First-principles data

theta-Al2O3 (No. 12), hafnium–vacancy defect pair (HfAl–VAl), ground-state structure at each charge state q by DD-r2SCAN (remark: the supercell may bias an open shell's anisotropy; not checked against measurements) → slope of the formation energy with tensile biaxial strain in the (001) plane (charge -1, Fermi level at the valence band top) 4 meV/%, slope of the formation energy with tensile strain under uniaxial stress along [100] (charge -1, Fermi level at the valence band top) -90 meV/%
HfO2 (No. 29), nitrogen–tantalum defect pair (NO–TaHf), ground-state structure at each charge state q by HSE06 hybrid DFT (remark: the supercell may bias an open shell's anisotropy; not checked against measurements) → slope of the formation energy with tensile biaxial strain in the (001) plane (charge +1, Fermi level at the valence band top) 40 meV/%, slope of the formation energy with tensile strain under uniaxial stress along [100] (charge +1, Fermi level at the valence band top) -8 meV/%